Simulation summary

r2SCAN meta-GGA gives V(Zr)[0] in rhombohedral Be17Zr2 (R-3m) (38-atom simulation cell, Be-rich chemical potentials) an E_form of 2.66 eV. HSE06 hybrid DFT gives tetragonal CsNaHgTe2(100) (I-4m2) (9.5 Å thin film) an E_surf of 0.16 J/m^2. HSE12s gives monoclinic Nb2Te3(010) (P2_1/m) (3.6 Å thin film) a calculated bandgap energy of 0.41 eV. r2SCAN meta-GGA predicts that monoclinic ordered RhAl0.5Ga0.5 (P2_1) has a density ρ of 9.059 g/cm3, a mean NN distance of 2.510 Å, an average nearest-neighbor distance around Al (CN = 13) of 2.756 Å and an average nearest-neighbor distance around Ga (CN = 13) of 2.762 Å. r2SCAN meta-GGA gives Vac(Si)[0] in orthorhombic Ti2VSi2Ge (Cmmm) (36-atom simulation cell) a D(E) averaged from about 0.4 eV below to about 0.4 eV above EF of 0.643 states/eV per atom. DFT-LDA gives auricupride (AuCu3) a D(E) averaged from about 0.4 eV below to about 0.4 eV above EF of 0.270 states/eV per atom. r2SCAN meta-GGA predicts that trigonal Cs2CaCdI6(10-10) (P-3m1) (7.1 Å thin film) has an IP of 5.74 eV. rVV10 predicts that Ta substituting for Mo in Ti2WMoTe8 (Pmm2) (1 in 4) has a D(E) averaged from about 0.4 eV below to about 0.4 eV above EF of 0.750 states/eV per atom. r2SCAN meta-GGA predicts that orthorhombic PtAg(010) (Pmmn) (4.7 Å thin film) (remark: doubtful) has an E_surf of 1.28 J/m^2. r2SCAN meta-GGA gives the (100) surface of RhPt (P4/nmm) (10.9 Å film) an E_surf of 2.40 J/m^2. HSE06 hybrid DFT gives Fe substituting for Rh in BaRh3B2 (P6/mmm) (1 in 18) a D(E) averaged from about 0.4 eV below to about 0.4 eV above EF of 0.188 states/eV per atom. HSE06+D3 predicts that a two-dimensional (2D) nanosheet of monoclinic CaOCl (C2/m) (2L) has a mean NN distance of 2.196 Å, an out-of-plane distance between the outermost atoms of 14.53 Å and an average layer spacing d_avg of 8.780 Å. optB88-vdW gives B(Al)[0] in hexagonal Mg3AlB8 (P6/mmm) (48-atom supercell, referenced to the pure elements) (remark: doubtful: it includes the strain energy of another functional's geometry) an E_form of 2.87 eV. r2SCAN meta-GGA gives a neutral Cu vacancy (3-fold site) in Sr3Cu4As4 (P-3m1) (33-atom cell) a D(E) averaged from about 0.4 eV below to about 0.4 eV above EF of 0.417 states/eV per atom. r2SCAN meta-GGA gives rhombohedral Y2SiSe (R-3m) an E_form of -1.53 eV per atom. DFT (PBEsol) gives a (10-10) film of Ti6CuTe2 (about 12 Å thick (on the ordered crystal's own axes), with Zr for the outermost Ti) a net magnetic moment μ of 0.18 μB per atom.